First-principles data

Compound, Symmetry, Case, Method, Result
RhZn15, "P312, #149", "neutral hydrogen interstitial, 48-atom cell, Rh-rich growth conditions", DFT-r2SCAN, ΔEf 0.8 eV
(11-20) rock-salt SnTe surface, -, d_slab = 8.9 Å, CHGNet 0.3.0 (machine-learned potential), surface energy 0.1 J/m2
(010) Cs2PdAuO4 surface, "Amm2, #38", d_slab = 10.4 Å, DFT-HSE06, DOS within ~0.2 eV of EF 0.298 states/eV per atom
Sr2NiCu, "R3m, #160", -, DFT-r2SCAN, V/N 30 Å^3/atom